Compound	Space group	System	Theory	Remark	Surface energy γ [J m-2]	lab value
γ-Ni(001) slab	-	12.1 Å slab	PBEsol	-	2.68	Ni (Fm-3m): mean surface energy 2.28 J/m² (solid-vapor surface)
tetragonal Hf$_2$PtCu(110) slab	P4/mmm	7.0 Å slab	MACE-MPA-0 (machine-learned potential)	-	1.46	-
rhombohedral Pb$_3$CdS$_4$(11-20) slab	R-3m	4.1 Å slab	PET-OMat-S (machine-learned potential)	-	0.14	-
Ni3Al4	C2/m	(110) surface, 10.9 Å film	PBE	-	1.58	-
tetragonal MgIn(110) slab	P4/mmm	14.0 Å slab	PET-OMat-S (machine-learned potential)	-	0.50	-
orthorhombic Th$_2$SiGe(010) slab	Pmc2$_1$	11.7 Å slab	r2SCAN	-	1.52	-
tetragonal CrTiHfN$_3$(110) slab	I4mm	8.6 Å slab	PET-OMat-S (machine-learned potential)	-	0.96	-
trigonal Zn$_2$PI(11-20) slab	P3m1	6.0 Å slab	PBEsol	-	0.35	-
MnP-type PtSi(100) slab	-	11.1 Å slab	PET-OMat-S (machine-learned potential)	-	1.31	-
orthorhombic WMoO$_4$(010) slab	Cmmm	10.5 Å slab	r2SCAN	doubtful: it includes the strain energy of another functional's geometry	1.63	-
rhombohedral Al$_4$P$_2$AsSb(11-20) slab	R3m	8.1 Å slab	PBE	-	0.61	-
fcc Cu(110) slab	-	7.6 Å slab	AM05	doubtful: it includes the strain energy of another functional's geometry	1.91	Cu (Fm-3m): mean surface energy 1.67 J/m²